{"formula": "MoAl2Cu", "sg": "P4/mmm", "xc": "DFT-HSE06", "remark": "doubtful", "mean Fermi velocity [10⁵ m/s]": 6.401}
{"formula": "Ag2 Al1 B1 S4", "sg": "I-4", "case": "(001) in-plane biaxial strain of +1.5%", "xc": "DFT-r2SCAN", "remark": "without LO-TO splitting", "highest zone-center phonon [cm⁻¹]": 601}
{"formula": "F2 O6 P2 Ti1", "sg": "P-3m1", "xc": "DFT-r2SCAN", "theoretical smallest direct gap [eV]": 2.858}
{"formula": "N1 Ta1 W1", "sg": "P31m", "case": "at the lattice parameters of TaNbN", "xc": "DFT-PBEsol", "density of states within about 0.2 eV of the Fermi level [states/eV per atom]": 0.504}
{"formula": "MgNi2Al", "sg": "Fm-3m", "xc": "DFT-r2SCAN", "electrons' mean free path at 300 K [nm]": 19.91}
{"formula": "Cd2 Hg1 S6 Zn3", "sg": "P3m1", "case": "+2% equibiaxial strain in (10-10), other strain components zero", "xc": "DFT-r2SCAN", "lowest optical phonon at the zone centre (negative if imaginary) [cm⁻¹]": 24.63}
{"formula": "Ca1 O3 Sr2", "sg": "P-3m1", "case": "+1% equibiaxial strain in (0001), other strain components zero", "xc": "PET-OMat-S (machine-learned potential)", "lowest optical phonon at the zone centre (negative if imaginary) [cm⁻¹]": 90.43}
{"formula": "GeSi3", "sg": "P-4m2", "case": "+3% shear strain between [100] and [001]", "xc": "PET-OMat-S (machine-learned potential)", "energy relative to the unstrained cell [meV/atom]": 4.261, "shear stress [GPa]": 2.107}